Calculated properties

We ran DFT (r2SCAN) on B1 CaS and found that its maximum directional lattice thermal conductivity at room temperature from the Boltzmann transport equation with r2SCAN is 27.07 W/(m·K).
When SrCu2GeS4 (P3221) is calculated with DFT (r2SCAN), the D_calc is 4.17 g/cm^3, the ΔE vs. competing phases is -9 meV/atom and the cohesive energy is 4.10 eV atom⁻¹. Measurements on SrCu2GeS4 (trigonal) find a density of 4 g/cm³ (directly measured, not X-ray).